Computed values

crystal; space group; method; intrinsic resistivity at 300 K [micro-ohm cm]
NbBeH; Cmcm; DFT-r2SCAN; 14.8
YAgSb₂; P4/nmm; DFT-PBEsol; 18.7
Pt3TlAs; P4mm; DFT-r2SCAN; 19.0
CaNi2As2; I4/mmm; DFT-r2SCAN; 25.4
LaIrC2; Amm2; DFT-PBEsol; 64.1
Nb₂Be₃B; P6̄m2; DFT-r2SCAN; 14.3
Sc₃Ir₃SiP₂; P6̄2m; DFT-r2SCAN; 35.7
titanium tin carbide MAX phase; P6₃/mmc; DFT-r2SCAN; 14.0